Formula & Space group & Method & Remark & Formation energy referenced to the I$\bar{4}$m2 phases of RbLiCdS$_2$ and RbLiCdSe$_2$ [meV/atom] \\
\hline
Cd2 Li2 Rb2 S3 Se1 & C2 & LDA & doubtful: it includes the strain energy of another functional's geometry & 2.816 \\